Computed values

Formula  Symmetry  Case  Method  Remark  Result
AlB2-type GdB2  -  (11-20)-oriented surface, 4.9-Å-thick slab  HSE06 hybrid DFT  -  electron work function 2.98 eV
InGa2AlSe6  C2/c  -  DFT (PBEsol)  -  transverse sound velocity vt of the polycrystalline aggregate 2.119 km s⁻¹; Debye temperature from elastic constants 246.2 K
Mo3MnAl2C2  P3m1  (11-20)-oriented surface, 4.4-Å-thick slab  r2SCAN meta-GGA  doubtful  surface energy per unit area 2.42 J m⁻²
MgLa2Al7  P-4m2  Ga atom occupying an Al lattice site (Ga_Al) (site 1 of 5), 1 in every 28 substituted  optB88-vdW  -  density of states N(E) averaged over approximately EF ± 0.4 eV 0.440 states/eV per atom
CrNiP  Pnma  (0 1 0)-oriented surface, 5.2-Å-thick slab  PET-OMat-S (machine-learned potential)  not the ground state  surface energy per unit area 1.83 J m⁻²
WMo2S3Te3  Cm  -  optPBE-vdW  doubtful  average electron effective mass 0.56 m_0
FePt2  I4/mmm  (0 0 1)-oriented surface, 5.7-Å-thick slab  HSE12s  -  net spin moment 1.39 μB/atom
W2Ru3Ir3  Pm  Pd substituting for Ir (site 3 of 3), 1 in 12  DFT (PBEsol)  -  ΔE_sub 0.68 eV